Calculated properties

a free-standing (100) film of 6 cation layers cut from antipolar orthorhombic (Pbca) Hf0.5Zr0.5O2, indexed on a 10.0 × 5.2 × 5.1 Å cell, Hf and Zr in alternate planes, with 1 HF taken up on each face per 27 Å² cell by PBEsol on r²SCAN+rVV10 geometries (remark: not checked against measurements; sensitive to the arrangement of H) => magnitude of the difference between its faces' vacuum levels 0.02 eV